Task: estimate the r²SCAN+rVV10 result for CrMn₂Ge₂N₅ (P2₁).
Answer: largest atomic moment 3.68 μB, magnetisation 0.00 T and lead of parallel spins over the best other order -250 meV per magnetic atom

Task: estimate the r2SCAN meta-GGA result for TaVFe6 (P4/mmm).
Answer: largest atomic moment 2.77 μB, magnetisation 1.31 T and size of the spin polarisation at Fermi level 27 %